Calculated properties

At the DFT-HSE06 level, a pair made of In substituting for Hf and C substituting for O in m-hafnia (charge 0, spin 1/2, on the O site with 3 Hf at a mean 2.08 Å, about C1 symmetry, nucleus: O with 4 Hf at 2.12 to 2.26 Å, 2.64 Å from the atom with the most spin) shows a net p spin on the atom (in its PAW sphere) of 0.014 electrons.
According to PBE0-D3(BJ) on r2SCAN+rVV10 geometries, the reaction Si-N + H2 → Si-H + H-N of one molecule with one Si-N bond in Hf2Si2O5N2 in the amorphous state (at one 1.68 Å bond picked for a low transition state, with the attacked Si bonded to 2 O and 2 N, and the leaving N to 2 Si and 1 Hf at angles of 121° and 128° to the bond) (remark: not checked against measurements; a learned potential made the glass; the search is unsure in glasses with a metal) has an energy of the molecule beside the bond before it reacts (relative to the free gas and the empty glass) of 0.16 eV.
According to DFT-r2SCAN, F-43m ZnTe containing 5.6×10²⁰ cm⁻³ of I_Te defects (3.12% of Te sites) (ordered doping with neutral centers, lattice parameters constrained to undoped r2SCAN+rVV10 values, excluding spin-orbit coupling) (remark: not checked against measurements) has an energy of the conduction valley at L relative to the band edge (undoped host) of 0.355 eV and a change on doping in the energy of the conduction valley at L relative to the band edge of 0.014 eV.
At the r2SCAN molecular dynamics level, one impact of a neutral 25 eV Ar atom on β-Si3N4(0001) (6.0 NH2/nm², 6.0 NH/nm²) after adding 5.3 HCl/nm² (θ = 0°, aim point 0.1 Å from the topmost Si atom, impact parameters 1.22 Å to H at 4.1 Å above the top and 0.33 Å to H at 3.1 Å above the top, T = 0 K, depth positive below the host's topmost atom and negative above) (remark: the total energy wasn't well conserved; one trajectory, not a mean) shows a gain in potential energy (at 35.6 fs) of 3.29 eV, a gain in potential energy (at 45.7 fs) of 5.28 eV, a gain in potential energy (at 82.1 fs) of 9.87 eV, a gain in potential energy (at 158.3 fs) of 13.27 eV, a gain in potential energy (at 228.5 fs) of 9.77 eV and a gain in potential energy (at 271.9 fs) of 9.71 eV.
At the B3LYP-D4/C-PCM level, the fourth transition state in the aqueous cleavage of the Si-O bond of SiF3-OAl(OH)3⁻ (a cluster model of a silicate of Al) by HF2⁻ (3 further explicit waters, etchant at 1 mol/L, associative path; at this point: Si-O breaks) (remark: continuum solvation is poor at so high a charge) shows a Si-O distance (bond to the leaving group) of 2.850 Å and a magnitude of the imaginary frequency of 82 cm-1.
According to DFT-HSE06, Al_Ga-F complex near the a-HfO2/a-InGaZnO4 interface (at a depth of 2.9 Å in amorphous InGaZnO4 from interface 1) (remark: one site in one model; its depth differs with its charge) has a net spin moment (charge state -1) of 0.00 μB.
According to rev-vdW-DF2, an ordered monolayer of the carboxylic acid C8H8O2 (R-COOH → RCOO* + H*, R = benzyl, H* on a surface anion) on rutile TiO2, clean (110) surface (remark: this kind of calculation missed its lab check; sensitive to the slab's thickness; at one density or more, not every molecule is bonded to the surface; at one density or more, protons moved, so the layer isn't quite the equation's product) has a packing density with the lowest energy per molecule (out of 2.61, 3.49 and 5.23) of 2.61 molecules/nm².
At the DFT-r2SCAN level, an In atom (bonded to 6 O at 2.10 to 2.28 Å) in non-crystalline In-Zn oxide of metal composition In:Zn = 2:1 (defect-free, melt-quenched sample 4) (remark: such values missed their lab check, which had only other elements; a learned potential made the glass) shows a quadrupole coupling C_Q of ¹¹⁵In of -164 MHz and a field-gradient asymmetry η of 0.60.
According to DFT-r2SCAN, titanium disilicide (TiSi2) in Fddd, orthorhombic (C54 phase, b < a < c setting, under hydrostatic tension) has a hydrostatic tensile stress (at 0.8% mean linear strain) of 3.32 GPa, a hydrostatic tensile stress (at 2% mean linear strain) of 7.60 GPa, a hydrostatic tensile stress (at 4% mean linear strain) of 13.2 GPa, a hydrostatic tensile stress (at 6% mean linear strain) of 17.2 GPa and a hydrostatic tensile stress (at 8% mean linear strain) of 20.0 GPa.
At the ωB97M-V//ωB97X-D3(BJ) level, the protonolysis reaction WOCl4(g) + CH3SH(g) → WO(CH3S)Cl3(g) + HCl(g) (remark: this method missed its lab check on activation energies) shows an activation enthalpy at 298 K (from separated reactants, singlet path) of 18.5 kJ/mol.
According to HSE06 on r2SCAN geometries, N substituting for P at the P core of a 30° Shockley partial in boron phosphide (BP) in F-43m, cubic (Burgers vector 1/6⟨112⟩, line along ⟨110⟩, glide plane (111), core structure: glide set, with its core atoms paired along the line, one defect per 12.8 Å of line) (remark: not checked against measurements; includes the potential of a charged line, which depends on the cell) has a transition level above the bulk valence band (0/-1, at the core) of 0.83 eV and a transition level above the bulk valence band (-1/-2, at the core) of 1.09 eV.
According to r2SCAN + T-matrix, As substituting for O in indium gallium zinc oxide (ZnInGaO4) in R3m, rhombohedral (uncharged defect, 1 unpaired electron, oxygen position with 1 Ga and 3 Zn in the first shell, ordered lattice) (remark: not checked against measurements; leaves out scattering by the defect's spin or reorientation; the real, disordered material conducts heat much less well) has a lowest resonant phonon-scattering frequency (sharp or broad, from the scattering phase shifts) of 1.7 THz.